The etch step (*O)3Si(OH) + HF(g) + HF(g) → (*O)3SiF + HF(g) + H2O(g) (HF replacing OH, with a second HF as the proton's relay) on amorphous SiO2 terminated with free OH groups at 1.4 per nm² (at the Si that starts bonded to O at 1.62, O at 1.64, O at 1.64 and O at 1.66 Å, whose 1.62 Å bond breaks, 1.45 nm² cell) was studied in r2SCAN+rVV10 (remark: this method missed its lab check on barriers; one patch of a glass that a learned potential made; one site of one small amorphous model; other bonds change too; the surface is metastable, as it has a lower form), where its activation barrier relative to the adsorbed reactants equals 0.63 eV, its E_TS (relative to separated reactants) equals -0.41 eV, its reverse barrier height measured from the adsorbed product state equals 0.87 eV and its overall energy barrier (largest increase from any state to a subsequent one, including desorption) equals 0.87 eV.
Within r2SCAN+rVV10, the etch step (*Si)(*SiH)2SiF + H2O(g) → (*Si)(*SiH)SiF(OH) + *SiH2 (H2O breaking the Si-Si chain bond) on (110) surface of silicon with every outermost atom terminated by a single hydrogen atom (1.25 nm² cell) (remark: this method missed its lab check on barriers) is found to have an activation barrier relative to the adsorbed reactants of 1.82 eV, an E_TS (relative to separated reactants) of 1.59 eV and a reverse activation energy of 1.63 eV.